Simulation summary

Task: estimate the HSE06 result for the (100) surface of In3Ga2P5 [I-4m2] (6.0 Å film).
Answer: ionization potential 5.59 eV

Task: estimate the PBEsol result for Br at the O position (Br_{O}) (2-fold site) in MgV₂O₆ [No. 12] (1 in 36) (remark: doubtful: this method may have relaxed the cell to another structure than the given one).
Answer: unit-cell edge length a 10.02 Å, c-axis lattice parameter 6.966 Å, average distance from the dopant atom to the nearest neighboring atom 2.338 Å and change in average atomic volume 1.227 %

Q: What does PBEsol give for Ta₂MoFe [No. 225]?
A: The minimum optical phonon frequency ω_min at the Γ point (imaginary modes negative) is 160.7 cm⁻¹.

Task: estimate the LDA result for the (110) face of L21 MnRh₂Al (4.2 Å film) (remark: doubtful: it includes the strain energy of another functional's geometry).
Answer: surface energy 2.61 J/m2

Q: What does HSE06 give for Ba at the Rb position (BaRb) (site 3 of 3) in ordered Rb₁.₅K₀.₅ZnGe [No. 6] (1 in 12) (remark: doubtful)?
A: The net spin magnetic moment per cell is 0.250 μB and the maximum local spin moment is 0.020 μB.

Task: estimate the r²SCAN result for Cd3AsI3 [Pm].
Answer: unit-cell edge length a 7.461 Å, length of lattice vector b 4.561 Å and c-axis lattice parameter 7.839 Å

Task: estimate the PBEsol result for the (100) surface of HfWS4 [P21] (11.3 Å film).
Answer: E_vac − E_CBM 4.88 eV

Q: What does SCAN+rVV10 give for Mo at the Hf position (MoHf) (next to 6 Hf and 8 Mn) in Hf₃Mn₂Ir [No. 123] (16.7% Mo)?
A: The near-Fermi-level density of states (DOS, window half-width ≈ 0.4 eV) is 0.336 states/eV per atom, the net spin magnetic moment per cell is 0.000 μB and the maximum local spin moment is 0.000 μB.

Q: What does HSE12s give for the (110) face of ordered Cd₀.₇₅Hg₀.₂₅Se [No. 26] (11.3 Å film)?
A: The theoretical min. direct gap is 1.989 eV.

Task: estimate the r²SCAN+rVV10 result for a neutral Mn vacancy in MnFe2Ni [P-6m2] (36-atom cell, from the pure elements).
Answer: energy of formation 1.48 eV

Q: What does HSE06 give for Sn at the Ge position (SnGe) in BaInAuGe₂ [No. 107] (1 in 10) (remark: doubtful: it includes the strain energy of another functional's geometry)?
A: The substitution energy E_sub is -0.16 eV.

Task: estimate the r²SCAN result for the (010) face of ordered In₀.₅Al₀.₅Se [No. 15] (12.1 Å film).
Answer: surface energy 0.23 J/m2

Task: estimate the PBEsol result for a neutral Sc-on-Y antisite (ScY) in YSc₂N₃ [No. 164] (24-atom cell, from the pure elements).
Answer: energy of formation -0.43 eV

Task: estimate the PBEsol result for LiBa3Ta2O9 [P-3m1].
Answer: near-Fermi-level density of states (DOS, window half-width ≈ 0.4 eV) 0.643 states/eV per atom

Task: estimate the PBEsol result for the (001) face of TiCoAl [No. 63] (6.0 Å film).
Answer: surface energy 2.17 J/m2

Q: What does r²SCAN give for a neutral P vacancy (VP) in BaCuPS₄ [No. 82] (28-atom cell)?
A: The net spin magnetic moment per cell is 1 μB and the maximum local spin moment is 0.214 μB.